crystal, symmetry, method, density [g/cm³], mean distance to the nearest neighbour [Å], lattice constant a [Å], lattice constant c [Å], mean distance from the Se site to its 4 nearest neighbours [Å]
Cd3HgZn2Se6, P3m1, r2SCAN, 5.891, 2.554, 4.220, 20.88, 2.596